First-principles data

crystal & case & functional & remark & nuclear quadrupole coupling constant C_Q of ¹⁷O [MHz] \\
\hline
a-InGaZnO$_4$ (cooling rate 3 K/ps) & O atom (bonded to 1 In, 1 Ga and 1 Zn at 1.84 to 2.13 Å), defect-free, quenched sample 4 & LAK on r2SCAN geometries & such values missed their lab check; a learned potential made the glass; the sign means little, as η is near 1 & -4.17 \\